Task: estimate the DFT (r2SCAN) result for Cs2PbClI3 (Immm).
Answer: enthalpy of formation -1.6 eV atom⁻¹

Q: What does optB88-vdW give for Sc2SbSe (Pmmn)?
A: The DOS within ~0.2 eV of EF is 0.495 states/eV per atom.

Task: estimate the DFT (PBEsol) result for In2Al2NAs3 (Amm2) (remark: doubtful: the average over energy may be far from the value at the Fermi level itself, and can even change the other way).
Answer: DOS within ~0.2 eV of EF 0.126 states/eV per atom

Task: estimate the PET-OMAD-S (machine-learned potential) result for NbWGe2Si2 (C2/m).
Answer: minimum optical phonon frequency ω_min at the Γ point (imaginary modes negative) 143.2 cm-1